First-principles data

Within r2SCAN, the (201) surface of Sc4SeS4 [C2/m] is found to have a work function of 3.71 eV.
Within r2SCAN, a (101̄2)-oriented surface of Ti₅Ga₃O [No. 193] is found to have a work function of 4.17 eV.
Within r2SCAN, a (001)-oriented surface of TcZnSn₄ [No. 140] is found to have a work function of 4.14 eV.
Within r2SCAN, a (100)-oriented surface of Pd₂PtCu [No. 65] is found to have a work function of 4.86 eV.
The (012) surface of LaTaN3 [P21/c] was studied in r2SCAN, where its work function equals 4.59 eV.
Within r2SCAN, a (001)-oriented surface of NiAuGa₄ [No. 123] (non-spin-polarized) is found to have a work function of 4.47 eV.
Within r2SCAN, the (201) surface of LaTh3N4 [Cmmm] is found to have a work function of 2.14 eV.
A (112)-oriented surface of NdRhCu [No. 62] was studied in r2SCAN, where its work function equals 3.33 eV.
A (111)-oriented surface of NaSr₃ [No. 221] was studied in r2SCAN, where its work function equals 2.73 eV.
Within r²SCAN+rVV10, the (10-17) surface of AgAs3 [R-3m] is found to have a work function of 4.49 eV.
Within r²SCAN+rVV10, a (110)-oriented surface of CuHg₂Te₃ [No. 44] is found to have a work function of 4.89 eV.
Within PBEsol, a (001)-oriented surface of ε-Au₃In is found to have a work function of 4.94 eV.